Simulation summary

DFT-PBEsol run on MnCo₄Al₅ [P4/mmm], -0.75% uniaxial strain along [100] finished: lattice parameter c = 14.49 angstrom, density = 6.169 g/cc, average nearest-neighbour interatomic distance = 2.450 angstrom, smallest first-neighbour distance of aluminum = 2.440 angstrom, distance from aluminum to the furthest atom in its first coordination sphere = 3.160 angstrom, mean ε_trans = 0.228 %
hybrid DFT (HSE06) run on Na2SnMoN4 [I-4] (remark: doubtful) finished: hole effective mass (harmonic mean over directions) = 1.992 m_e
DFT (r2SCAN) run on TaW4Cr4 [I4/mmm], +2% biaxial strain in the (001) plane, other dimensions held finished: electronic density of states near the Fermi level (within about 0.2 eV) = 0.496 states/eV per atom, average in-plane stress (tensile positive) = 12.03 GPa
AM05 run on Pd₅AuBi₄ [Immm], +0.75% shear strain between [010] and [001] finished: electronic density of states near the Fermi level (within about 0.2 eV) = 0.458 states/eV per atom